With RPBE, we obtain for the bound vacancy–boron pair in hexagonal Co (P6₃/mmc, #194) (FM, B coordinated by 12 Co) a shortest boron-cobalt distance of 2.44 Å and an off-center displacement of B from the vacancy at the nearest ideal Co site of 0.00 Å.